Calculated properties

Task: estimate the DFT (r2SCAN) result for an O atom (bonded to 4 In; 2.69 Å from the defect) at interstitial H (charge -1; as a hydroxyl; nearest metals Zn at 2.6 Å, In at 2.7 Å, In at 3.0 Å, In at 3.1 Å and In at 3.1 Å) in amorphous In-Ga-Zn oxide (In:Ga:Zn = 2:1:1) (remark: such values missed their lab check; a learned potential made the glass; metals trap two of the electrons, and in HSE06 such forms are almost never as stable as charge +1; includes a lasting rearrangement of the glass).
Answer: quadrupole coupling C_Q of ¹⁷O 3.25 MHz and field-gradient asymmetry η 0.39

Q: What does r²SCAN with semicore states give for an O atom (bonded to 1 In and 2 Ga at 1.87 to 2.06 Å) in non-crystalline In–Ga–Zn oxide with [In]:[Ga]:[Zn] = 5:1:3 (pristine structure from quench run 6) (remark: such values missed their lab check; a learned potential made the glass)?
A: The quadrupole coupling C_Q of ¹⁷O is -4.18 MHz.

Task: estimate the HSE06 on r²SCAN geometries result for an O atom (bonded to 2 In and 1 Ga; 2.96 Å from the defect) at an O vacancy holding one H (charge -1; as H on metal; the missing O was bonded to 3 In and 1 Zn; nearest metals In at 1.9 Å, Zn at 2.2 Å, In at 2.3 Å, In at 2.5 Å and Ga at 3.2 Å) in amorphous In-Ga-Zn oxide (In:Ga:Zn = 4:1:1) (remark: such values missed their lab check; a learned potential made the glass; it may ionize in a larger cell; metals trap two of the electrons, and in HSE06 such forms are almost never as stable as charge +1).
Answer: quadrupole coupling C_Q of ¹⁷O 5.16 MHz

Q: What does LAK on r²SCAN geometries give for an O atom (bonded to 1 In and 2 Ga at 1.86 to 2.15 Å) (the higher in coupling of 2 such) in amorphous In-Ga oxide (In:Ga = 2:1) (defect-free, quenched sample 4) (remark: such values missed their lab check; a learned potential made the glass)?
A: The quadrupole coupling C_Q of ¹⁷O is 5.93 MHz.

Q: What does HSE06 on r²SCAN geometries give for an O atom (bonded to 1 In, 1 Ga and 1 Zn; 2.77 Å from the defect) at interstitial H (charge +1; as a hydroxyl; nearest metals Ga at 2.3 Å, Zn at 2.3 Å, Ga at 2.4 Å, Ga at 2.5 Å and In at 2.8 Å) in non-crystalline In–Ga–Zn oxide with [In]:[Ga]:[Zn] = 1:4:1 (remark: such values missed their lab check; a learned potential made the glass)?
A: The quadrupole coupling C_Q of ¹⁷O is 5.67 MHz.

Task: estimate the HSE06 on r²SCAN geometries result for an O atom (bonded to 3 In and 1 Zn; to 2 In and 1 Zn without the defect; 3.98 Å from the defect) at interstitial H (charge +1; as a hydroxyl; nearest metals Ga at 2.4 Å, In at 2.5 Å, Ga at 2.5 Å, Ga at 2.8 Å and Ga at 3.0 Å) in non-crystalline In–Ga–Zn oxide with [In]:[Ga]:[Zn] = 2:3:1 (remark: such values missed their lab check; a learned potential made the glass; includes a lasting rearrangement of the glass).
Answer: quadrupole coupling C_Q of ¹⁷O -2.35 MHz

Task: estimate the LAK on r²SCAN geometries result for an O atom (bonded to 1 In and 2 Ga; 3.19 Å from the defect) at interstitial H (charge -1; as H on metal; nearest metals Ga at 1.5 Å, In at 2.5 Å, Ga at 2.8 Å, Ga at 2.9 Å and Ga at 3.2 Å) in amorphous indium gallium oxide with an atomic In:Ga ratio of 1:5 (remark: such values missed their lab check; a learned potential made the glass; usually not the lowest form at this charge).
Answer: quadrupole coupling C_Q of ¹⁷O 4.93 MHz

Q: What does LAK on r²SCAN geometries give for an O atom (bonded to 2 In and 2 Zn at 1.94 to 2.19 Å) in amorphous indium zinc oxide with an atomic In:Zn ratio of 2:1 (pristine structure from quench run 3) (remark: such values missed their lab check; a learned potential made the glass)?
A: The quadrupole coupling C_Q of ¹⁷O is 1.45 MHz.

Task: estimate the DFT (r2SCAN) result for an O atom (bonded to 2 In and 2 Zn; to 1 In and 2 Zn without the defect; 3.11 Å from the defect) at an O vacancy (charge 0; the missing O was bonded to 2 In and 2 Zn; nearest metals In at 1.4 Å, Zn at 1.7 Å, In at 2.6 Å, Zn at 2.7 Å and Zn at 3.0 Å) in amorphous In-Zn oxide (In:Zn = 1:1) (remark: such values missed their lab check; a learned potential made the glass; it may ionize in a larger cell).
Answer: quadrupole coupling C_Q of ¹⁷O 1.66 MHz and field-gradient asymmetry η 0.87

Q: What does HSE06 on r²SCAN geometries give for an O atom (bonded to 3 In and 1 Zn; 2.37 Å from the defect) at an O vacancy with two H 4.1 and 4.2 Å away (charge 0; as two H on metals; the missing O was bonded to 4 In; the metals nearest to the vacant site are In at 2.3 Å, In at 2.6 Å, In at 2.6 Å, In at 2.8 Å and Zn at 3.0 Å) in amorphous indium zinc oxide with an atomic In:Zn ratio of 1:2 (remark: such values missed their lab check; a learned potential made the glass)?
A: The quadrupole coupling C_Q of ¹⁷O is 3.21 MHz.

Q: What does HSE06 on r²SCAN geometries give for an O atom (bonded to 1 Ga and 2 Zn; to 1 Ga and 3 Zn without the defect; 3.20 Å from the defect) at interstitial H (charge +1; as a hydroxyl; nearest metals Ga at 2.4 Å, Zn at 2.5 Å, Zn at 2.5 Å, Zn at 2.7 Å and Zn at 2.7 Å) in amorphous gallium zinc oxide with an atomic Ga:Zn ratio of 1:2 (remark: such values missed their lab check; a learned potential made the glass; includes a lasting rearrangement of the glass)?
A: The quadrupole coupling C_Q of ¹⁷O is 3.82 MHz.

Q: What does LAK on r²SCAN geometries give for an O atom (bonded to 4 Zn; 3.67 Å from the defect) at an O vacancy (charge +2; the missing O was bonded to 1 Ga and 2 Zn; nearest metals Zn at 2.1 Å, Zn at 2.3 Å, Ga at 2.9 Å, Zn at 3.1 Å and Zn at 3.2 Å) in amorphous In-Ga-Zn oxide (In:Ga:Zn = 1:1:4) (remark: such values missed their lab check; a learned potential made the glass)?
A: The quadrupole coupling C_Q of ¹⁷O is -2.22 MHz.

Q: What does LAK on r²SCAN geometries give for an O atom (bonded to 4 In; 3.34 Å from the defect) at an O vacancy holding one H (charge -1; as H on metal; the missing O was bonded to 3 In and 1 Zn; nearest metals In at 2.1 Å, In at 2.1 Å, Zn at 2.2 Å, In at 2.6 Å and Zn at 3.7 Å) in non-crystalline In–Ga–Zn oxide with [In]:[Ga]:[Zn] = 10:1:1 (remark: such values missed their lab check; a learned potential made the glass; it may ionize in a larger cell; metals trap two of the electrons, and in HSE06 such forms are almost never as stable as charge +1; the sign means little, as η is near 1)?
A: The quadrupole coupling C_Q of ¹⁷O is 2.40 MHz.

Q: What does LAK on r²SCAN geometries give for an O atom (bonded to 2 Ga and 1 Zn; to 3 Ga and 1 Zn without the defect; 3.03 Å from the defect) at an O vacancy holding one H (charge +1; as H on metal; the missing O was bonded to 2 Ga and 1 Zn; nearest metals Ga at 1.6 Å, Zn at 2.6 Å, Ga at 2.7 Å, Ga at 2.9 Å and Ga at 3.1 Å) in amorphous In-Ga-Zn oxide (In:Ga:Zn = 1:2:1) (remark: such values missed their lab check; a learned potential made the glass)?
A: The quadrupole coupling C_Q of ¹⁷O is 4.83 MHz.

Q: What does HSE06 on r²SCAN geometries give for an O atom (bonded to 3 In; 2.89 Å from the defect) at interstitial H (charge -1; as a hydroxyl; nearest metals In at 2.6 Å, In at 2.7 Å, In at 2.7 Å, In at 2.9 Å and In at 3.5 Å) in non-crystalline In2O3 (remark: such values missed their lab check; a learned potential made the glass; it may ionize in a larger cell; metals trap two of the electrons, and in HSE06 such forms are almost never as stable as charge +1; includes a lasting rearrangement of the glass)?
A: The quadrupole coupling C_Q of ¹⁷O is 5.80 MHz.

Task: estimate the DFT (r2SCAN) result for an O atom (bonded to 2 In and 2 Zn; 3.67 Å from the defect) at interstitial H (charge -1; as H on metal; nearest metals Ga at 1.6 Å, In at 1.9 Å, Zn at 2.7 Å, Zn at 3.0 Å and Ga at 3.2 Å) in amorphous In-Ga-Zn oxide (In:Ga:Zn = 2:1:3) (remark: such values missed their lab check; a learned potential made the glass; usually not the lowest form at this charge).
Answer: quadrupole coupling C_Q of ¹⁷O -2.15 MHz and field-gradient asymmetry η 0.67

Q: What does LAK on r²SCAN geometries give for an O atom (bonded to 3 In; 2.24 Å from the defect) at an O vacancy with one H 4.0 Å away (charge -1; as H on metal; the missing O was bonded to 2 In and 1 Ga; the metals nearest to the vacant site are Zn at 1.7 Å, In at 2.0 Å, In at 2.5 Å, Zn at 3.0 Å and Ga at 3.5 Å) in amorphous phase of InGaZnO4 (270 K/ps quench) (remark: such values missed their lab check; a learned potential made the glass; it may ionize in a larger cell; metals trap two of the electrons, and in HSE06 such forms are almost never as stable as charge +1)?
A: The quadrupole coupling C_Q of ¹⁷O is 5.22 MHz.

Q: What does DFT (r2SCAN) give for an O atom (bonded to 1 In and 3 Zn; 2.70 Å from the defect) at an O vacancy with one H 3.6 Å away (charge -1; as H on metal; the missing O was bonded to 1 Ga and 3 Zn; the metals nearest to the vacant site are Zn at 1.2 Å, Ga at 1.6 Å, Zn at 2.4 Å, Ga at 3.0 Å and Ga at 3.5 Å) in non-crystalline In–Ga–Zn oxide with [In]:[Ga]:[Zn] = 1:3:2 (remark: such values missed their lab check; a learned potential made the glass; metals trap two of the electrons, and in HSE06 such forms are almost never as stable as charge +1)?
A: The quadrupole coupling C_Q of ¹⁷O is -1.85 MHz and the field-gradient asymmetry η is 0.70.

Q: What does HSE06 on r²SCAN geometries give for an O atom (bonded to 4 In; 3.91 Å from the defect) at interstitial H (charge +1; as a hydroxyl; nearest metals In at 2.5 Å, In at 2.6 Å, In at 2.7 Å, In at 2.8 Å and Zn at 2.9 Å) in amorphous indium zinc oxide with an atomic In:Zn ratio of 5:1 (remark: such values missed their lab check; a learned potential made the glass)?
A: The quadrupole coupling C_Q of ¹⁷O is 2.31 MHz.

Q: What does r²SCAN with semicore states give for an O atom (bonded to 3 Ga at 1.87 to 2.19 Å) in amorphous gallium zinc oxide with an atomic Ga:Zn ratio of 5:1 (pristine structure from quench run 8) (remark: such values missed their lab check; a learned potential made the glass)?
A: The quadrupole coupling C_Q of ¹⁷O is 4.32 MHz.

Task: estimate the LAK on r²SCAN geometries result for an O atom (bonded to 3 Ga; 3.89 Å from the defect) at an O vacancy holding two H (charge +2; as one H on metal and a hydroxyl; the missing O was bonded to 3 Ga; nearest metals Ga at 1.7 Å, Ga at 2.1 Å, Ga at 2.9 Å, Ga at 3.3 Å and Ga at 3.4 Å) in non-crystalline Ga2O3 (remark: such values missed their lab check; a learned potential made the glass).
Answer: quadrupole coupling C_Q of ¹⁷O 5.04 MHz

Q: What does r²SCAN with semicore states give for an O atom (bonded to 2 In and 2 Zn at 2.09 to 2.26 Å) in non-crystalline In–Ga–Zn oxide with [In]:[Ga]:[Zn] = 5:1:6 (pristine structure from quench run 5) (remark: such values missed their lab check; a learned potential made the glass)?
A: The quadrupole coupling C_Q of ¹⁷O is 4.54 MHz.

Q: What does HSE06 on r²SCAN geometries give for an O atom (bonded to 4 Zn; 3.62 Å from the defect) at an O vacancy (charge 0; the missing O was bonded to 1 In, 1 Ga and 2 Zn; nearest metals Ga at 1.6 Å, In at 1.6 Å, Zn at 2.7 Å, Zn at 2.9 Å and Ga at 3.1 Å) in amorphous In-Ga-Zn oxide (In:Ga:Zn = 1:1:2) (remark: such values missed their lab check; a learned potential made the glass)?
A: The quadrupole coupling C_Q of ¹⁷O is 3.24 MHz.

Q: What does r²SCAN with semicore states give for an O atom (bonded to 3 Ga at 1.83 to 1.88 Å) in amorphous indium gallium oxide with an atomic In:Ga ratio of 1:2 (pristine structure from quench run 5) (remark: such values missed their lab check; a learned potential made the glass)?
A: The quadrupole coupling C_Q of ¹⁷O is 5.37 MHz.